glassy ZnO-SnO2-Ga2O3-HfO2 (27.5 mol% SnO2, 13.2 mol% HfO2 and 9.9 mol% Ga2O3, balance ZnO) by r2SCAN+rVV10 (remark: a learned potential made the glass) -> density 6.376 g/cm³, Young's modulus 113 GPa, mean coordination of the cations 5.00, mean bond length 2.016 Å, formation energy -2.02 eV/atom